{"compound": "P2TeO7", "space_group": "P21/c", "method": "r2SCAN+rVV10", "frequency of the most intense IR-active phonon from 770 to 1250 cm⁻¹ [1/cm]": 917, "IR intensity ratio I_max(770–1250 cm⁻¹)/I_total(full spectrum) [%]": 18, "maximum IR mode intensity (770–1250 cm⁻¹) [km/mol per formula unit]": 1803, "ΣI_IR/V (770–1250 cm⁻¹) [km/mol per Å³]": 49.56}
{"compound": "CaSi2B2O8", "space_group": "Pnma", "method": "r²SCAN", "frequency of the most intense IR-active phonon from 770 to 1250 cm⁻¹ [1/cm]": 933, "IR intensity ratio I_max(770–1250 cm⁻¹)/I_total(full spectrum) [%]": 20, "maximum IR mode intensity (770–1250 cm⁻¹) [km/mol per formula unit]": 2298, "ΣI_IR/V (770–1250 cm⁻¹) [km/mol per Å³]": 64.69}